Calculated properties

V2Se [P4/nmm], sheet, 2 layers / HSE06+D3(BJ) / density of states within about 0.2 eV of the Fermi level: 0.575 states/eV per atom
Ir$_{5}$MgW$_{4}$ [P4/mmm], (110) face, 7.9 Å thick film / r2SCAN / density of states within about 0.2 eV of the Fermi level: 0.831 states/eV per atom
AsMgPd$_{2}$, (001)-oriented film, around 8 Å in thickness, indices relative to the ordered structure's axes, outermost Mg exchanged for Cd / HSE06 / density of states within about 0.2 eV of the Fermi level: 0.355 states/eV per atom
güggenite (Cu$_{2}$MgO$_{3}$), (010) face, 9.3 Å thick film / PBEsol / density of states within about 0.2 eV of the Fermi level: 0.612 states/eV per atom
Ti3GaC [C2/m], (110) surface, 8.9 Å film / r2SCAN / density of states within about 0.2 eV of the Fermi level: 0.716 states/eV per atom
Co2PdNi [P-6m2], (11-20) surface, 7.7 Å film / HSE06 / density of states within about 0.2 eV of the Fermi level: 0.219 states/eV per atom / spin polarisation near the Fermi level: -3.45 % / largest spin moment on one atom: 2.248 μB
Al$_{3}$Ga$_{2}$PtSc$_{3}$ [P$\bar{6}$2m], (10$\bar{1}$0) face, 17.3 Å thick film / HSE06 / density of states within about 0.2 eV of the Fermi level: 0.330 states/eV per atom
CoNi$_{3}$Ru$_{2}$ [P3m1], (11$\bar{2}$0) face, 6.5 Å thick film / PBEsol / density of states within about 0.2 eV of the Fermi level: 1.616 states/eV per atom / spin polarisation near the Fermi level: -42.60 % / largest spin moment on one atom: 1.821 μB